DFT results

The band of the antisymmetric C-H stretch of CH3 bonded to N (the higher in wavenumber of 2 such; one mode per cell) at the reacting site after the step Si-H* + Hf(NEtMe)4 → Si-Hf(NEtMe)3* + HNEtMe on H-terminated Si(100)-(2×1) (one H per dimer atom) (cell area 1.2 nm²) was studied in DFT-PBEsol (remark: the product may have lower forms), where its mean length of the bonds involved in the stretch equals 1.104 angstrom. The band of the O-H stretch of weakly hydrogen-bonded OH bonded to Si (one mode per cell) on amorphous SiO2 slab bearing 4.1 OH per square nanometer of surface (cell area 1.5 nm²) was studied in rev-vdW-DF2 (remark: one small patch, and a learned potential made the glass), where its mean length of the bonds involved in the stretch equals 0.977 angstrom. Within DFT-PBEsol, the band of the Si-C stretch of CH3 bonded to Si (mixed with the skeletal bend at Si bonded to C and three N; the higher in wavenumber of 2 such; one mode per cell) at the reacting site after the step N-H* + SiMe2(NMe2)2 → N-SiMe(NMe2)2* + CH4 on (0001) surface of β-Si3N4 bearing 6.0 NH2 and 6.0 NH per square nanometer (cell area 1.5 nm²) (remark: the product may have lower forms) is found to have a mean length of the bonds involved in the stretch of 1.873 angstrom.